SrPdH (P4/mmm) | GGA-PBEsol | phonon-limited electrical resistivity at room temperature in the lowest-resistivity direction: 5.33 μΩ-cm | resistivity anisotropy ρ_max/ρ_min: 2.46 | ρ_ph(77 K) from Ziman's resistivity formula: 1.43 μΩ-cm | temperature coefficient of resistivity (TCR) due to electron-phonon scattering at room temperature: 0.502 % per K | τ_Drude(300 K): 17.7 fs | plasma frequency (PBEsol): 5.60 eV
211 MAX phase V2AlC | GGA-PBEsol | phonon-limited electrical resistivity at room temperature in the lowest-resistivity direction: 12.26 μΩ-cm | resistivity anisotropy ρ_max/ρ_min: 3.99 | ρ_ph(77 K) from Ziman's resistivity formula: 0.89 μΩ-cm | temperature coefficient of resistivity (TCR) due to electron-phonon scattering at room temperature: 0.46 % per K | τ_Drude(300 K): 18.8 fs | plasma frequency (PBEsol): 3.99 eV
Pt5SnSi (P4/mmm) | r2SCAN meta-GGA | phonon-limited electrical resistivity at room temperature in the lowest-resistivity direction: 13.72 μΩ-cm | resistivity anisotropy ρ_max/ρ_min: 1.54 | phonon-limited resistivity at 77 K from the Ziman formula (r2SCAN): 3.72 μΩ-cm | r2SCAN relative temperature coefficient of the electron-phonon resistivity, d(ln ρ)/dT, at room temperature: 0.348 % per K | Drude relaxation time at room temperature (r2SCAN): 33.8 fs | ħω_p (r²SCAN): 2.84 eV
ThSnAs (P4/nmm) | r2SCAN meta-GGA | phonon-limited electrical resistivity at room temperature in the lowest-resistivity direction: 31.48 μΩ-cm | resistivity anisotropy ρ_max/ρ_min: 1.03 | phonon-limited resistivity at 77 K from the Ziman formula (r2SCAN): 6.46 μΩ-cm | r2SCAN relative temperature coefficient of the electron-phonon resistivity, d(ln ρ)/dT, at room temperature: 0.35 % per K | Drude relaxation time at room temperature (r2SCAN): 6.2 fs | ħω_p (r²SCAN): 4.96 eV
Sc4SnCN2 (P3m1) | GGA-PBEsol | phonon-limited electrical resistivity at room temperature in the lowest-resistivity direction: 19.18 μΩ-cm | resistivity anisotropy ρ_max/ρ_min: 115.43 | resistivity of a square wire of width 8 nm at room temperature: 28.8 μΩ-cm
LuH (P-3m1) | GGA-PBEsol | phonon-limited electrical resistivity at room temperature in the lowest-resistivity direction: 15.50 μΩ-cm | resistivity anisotropy ρ_max/ρ_min: 3.64 | ρ_ph(77 K) from Ziman's resistivity formula: 4.17 μΩ-cm | temperature coefficient of resistivity (TCR) due to electron-phonon scattering at room temperature: 0.38 % per K | τ_Drude(300 K): 17.7 fs | plasma frequency (PBEsol): 3.68 eV
TiCo2Be (Fm-3m) | GGA-PBEsol | phonon-limited electrical resistivity at room temperature in the lowest-resistivity direction: 11.64 μΩ-cm | resistivity anisotropy ρ_max/ρ_min: 1.00 | ρ_ph(77 K) from Ziman's resistivity formula: 1.16 μΩ-cm | temperature coefficient of resistivity (TCR) due to electron-phonon scattering at room temperature: 0.414 % per K | τ_Drude(300 K): 104.8 fs | plasma frequency (PBEsol): 2.00 eV
CsCl-type ThTe | GGA-PBEsol | phonon-limited electrical resistivity at room temperature in the lowest-resistivity direction: 6.70 μΩ-cm | resistivity anisotropy ρ_max/ρ_min: 1.00 | ρ_ph(77 K) from Ziman's resistivity formula: 1.28 μΩ-cm | temperature coefficient of resistivity (TCR) due to electron-phonon scattering at room temperature: 0.35 % per K | τ_Drude(300 K): 39.0 fs | plasma frequency (PBEsol): 4.32 eV
Ti2AlB2 (P-6m2) | GGA-PBEsol | phonon-limited electrical resistivity at room temperature in the lowest-resistivity direction: 11.38 μΩ-cm | resistivity anisotropy ρ_max/ρ_min: 2.80 | resistivity of a square wire of width 8 nm at room temperature: 22.2 μΩ-cm
NbMn2B4 (Immm) | GGA-PBEsol | phonon-limited electrical resistivity at room temperature in the lowest-resistivity direction: 10.74 μΩ-cm | mean spin polarisation of the phonon-limited current: 44 % | magnitude of the mean phonon-limited current spin polarization: 44 % | maximum spin polarization of the phonon-limited current over all directions: 62 %
CsPd4P3 (P4/mmm) | GGA-PBEsol | phonon-limited electrical resistivity at room temperature in the lowest-resistivity direction: 31.18 μΩ-cm | resistivity anisotropy ρ_max/ρ_min: 16.78 | resistivity of a square wire of width 8 nm at room temperature: 38.5 μΩ-cm
Sc2Mg3Cd3 (P-4m2) | GGA-PBEsol | phonon-limited electrical resistivity at room temperature in the lowest-resistivity direction: 12.11 μΩ-cm | resistivity anisotropy ρ_max/ρ_min: 1.18 | ρ_ph(77 K) from Ziman's resistivity formula: 2.30 μΩ-cm | temperature coefficient of resistivity (TCR) due to electron-phonon scattering at room temperature: 0.358 % per K | τ_Drude(300 K): 20.1 fs | plasma frequency (PBEsol): 4.26 eV